We ran LDA on CuAgN2C2O2 (space group C2/m) (remark: doubtful: the cell and its end members may not have kept one structure) and found that its AgNCO–CuNCO mixing energy (Cmcm endmembers as reference) is -2.447 meV per atom.

We ran PET-OMAD-S (machine-learned potential) on Hf3TaCN3 (space group Pmm2) and found that its bulk elastic modulus is 269 GPa.

When Be2ZnCdTe4 (space group Pm) is calculated with r2SCAN+D3(BJ)-ATM, the lowest zone-centre optic mode frequency (negative when imaginary) is 41.91 cm^-1, the direction-averaged optical dielectric constant is 7.374 and the orientationally averaged refractive index in the long-wavelength limit is 2.716.

When La7Zn (space group Fm-3m) is calculated with PBEsol (remark: doubtful), the average DOS within approximately ±0.2 eV of the Fermi level is 0.992 states/eV per atom.

When CrRh2Pt (space group C2/m) is calculated with LDA, the average DOS within approximately ±0.4 eV of the Fermi level is 1.110 states/eV per atom, the spin polarization near the Fermi level is 42.60 % and the maximum site-projected spin moment is 2.161 Bohr magnetons.

We ran WC on RbY2AgS4 (space group P-6m2) and found that its electron band mass is 0.72 m_0.

We ran r2SCAN on CdGaAsSe (space group R3m) and found that its calculated density is 5.470 g/cc, its mean NN distance is 2.503 Å, its cell length a is 4.116 Å, its c lattice constant is 20.86 Å and its avg. NN distance at the Se site (4 neighbors) is 2.593 Å.

We ran vdW-DF2 on CrMo3Ru2 (space group R-3m) (-2.4% (11-20) biaxial strain) and found that its average DOS within approximately ±0.2 eV of the Fermi level is 0.800 states/eV per atom, its strain energy is 20.81 meV per atom and its direction-averaged in-plane stress σip (positive for tension) is -8.889 GPa.

We ran SCAN on Ca2GeSi (space group Amm2) and found that its average DOS within approximately ±0.2 eV of the Fermi level is 0.379 states/eV per atom and its average Fermi velocity is 3.741 10⁵ m/s.

We ran r2SCAN+D3(BJ)-ATM on CaTlO6I (space group P312) and found that its lowest zone-centre optic mode frequency (negative when imaginary) is 45.85 cm^-1, its direction-averaged optical dielectric constant is 3.684 and its orientationally averaged refractive index in the long-wavelength limit is 1.919.

When Mg3Pt2In (space group P4/mmm) is calculated with r2SCAN+SOC, the heat of formation is -0.64 eV atom⁻¹.

We ran PBEsol on TaNb2Sb3 (space group I41md) and found that its heat of formation is -0.15 eV atom⁻¹.

We ran PBEsol on SrGeP2O8 (space group C2/m) (-1% uniaxial strain along [010]) and found that its lowest zone-centre optic mode frequency (negative when imaginary) is 41.22 cm^-1, its direction-averaged optical dielectric constant is 3.007 and its orientationally averaged refractive index in the long-wavelength limit is 1.734.

We ran MACE-MPA-0 (machine-learned potential) on FeAgO4 (space group I-4) and found that its elastic modulus C44 is 14.70 GPa, its Poisson's ratio νH in the Hill approximation is 0.240, its longitudinal acoustic velocity (polycrystalline average) is 3.505 km/s, its speed of sound (shear waves, polycrystal) is 2.049 km/s and its θD^el is 268.6 K.

We ran r2SCAN on Al2AsSb (space group Pmn21) (under 6 GPa) and found that its mean atomic volume is 24.1 Å³ per atom.

We ran PBEsol on In2B5P3As4 (space group R3m) and found that its mean atomic volume is 15.7 Å³ per atom.

We ran RPA@r2SCAN on Sc2InAlN4 (space group Cmmm) and found that its heat of formation is -1.27 eV atom⁻¹.

We ran r2SCAN on SnCd3S2Se2 (space group R3m) and found that its heat of formation is -0.62 eV atom⁻¹.

We ran PBEsol on CdZn2STe2 (space group I-4m2) and found that its heat of formation is -0.46 eV atom⁻¹.

When In3Al2P2Sb3 (space group R3m) (+3% uniaxial deformation along [1-100]) is calculated with PBEsol, the strain energy is 4.929 meV per atom and the tension-positive uniaxial stress is 1.812 GPa.

We ran HSE06 on InGa2AlSb4 (space group C2/m) and found that its mean atomic volume is 24.8 Å³ per atom.

When SnGeCO6 (space group P312) is calculated with optB88-vdW, the heat of formation is -1.00 eV atom⁻¹.

We ran WC on IrPt2Al2 (space group P-3m1) and found that its calculated bandgap energy is 0.00 eV.

We ran rVV10 on NbWSe4 (space group P2/m) (same cell size and shape as NbWS4) and found that its average DOS within approximately ±0.2 eV of the Fermi level is 0.522 states/eV per atom.

We ran rSCAN on Cr3MnAl2 (space group P4mm) (same cell size and shape as Cr3MnGa2) and found that its average DOS within approximately ±0.2 eV of the Fermi level is 0.644 states/eV per atom.

When SrCdH2O2F2 (space group Pm) (same cell size and shape as CaCdH2O2F2) is calculated with PBEsol, the lowest zone-centre optic mode frequency (negative when imaginary) is 46.02 cm^-1, the direction-averaged optical dielectric constant is 2.829 and the orientationally averaged refractive index in the long-wavelength limit is 1.682.

We ran r2SCAN on Be2Si2N3Sb (space group C2) and found that its avg. NN distance at the N site (4 neighbors) is 1.888 Å.

We ran PET-OMAD-S (machine-learned potential) on α-boron (space group R-3m) (under 7.5 GPa) and found that its elastic modulus C44 is 222.2 GPa, its Poisson's ratio νH in the Hill approximation is 0.118, its longitudinal acoustic velocity (polycrystalline average) is 14.04 km/s, its speed of sound (shear waves, polycrystal) is 9.243 km/s and its θD^el is 1582 K. When B (phase not stated) at ambient pressure is measured, the Poisson's ratio is 0.21, the longitudinal speed of sound is 13.9 km/s, the transverse speed of sound is 9 km/s and the Debye temperature is 1250 K (approximate value).

When MgZnS2 (space group Pmn21) is calculated with RS-DDH, the calculated smallest direct gap is 4.337 eV.

When AgSbS (space group Pmn21) (on the lattice of CuSbS) is calculated with TASK, the average DOS within approximately ±0.2 eV of the Fermi level is 0.280 states/eV per atom.

We ran PBEsol on Sn4GeSi3 (space group R3m) (remark: without LO-TO splitting) and found that its maximum zone-center phonon frequency (no LO-TO splitting) is 432 cm^-1.

We ran LDA on Sc2HfPt2 (space group P-3m1) and found that its average DOS within approximately ±0.2 eV of the Fermi level is 0.618 states/eV per atom.